formula, symmetry, functional, result, observed
InAg2Ce, Fm-3m, PBEsol+D3, density of states within about 0.2 eV of the Fermi level 2.188 states/eV per atom; mean Fermi velocity 1.228 10⁵ m/s; spin polarisation near the Fermi level 72.07 %; largest spin moment on one atom 0.548 μB, "ordered moment 0.97 μB (L21 type (Heusler), for Ce, 2.2 K, neutron diffraction)"
Zn2PdLaSi, I4mm, GGA-PBEsol, density of states within about 0.2 eV of the Fermi level 0.412 states/eV per atom; shear modulus (Hill average) 40.40 GPa; Young's modulus (Hill average) 106.8 GPa; elastic constant C11 163.0 GPa; elastic constant C12 46.97 GPa; elastic constant C13 83.82 GPa, -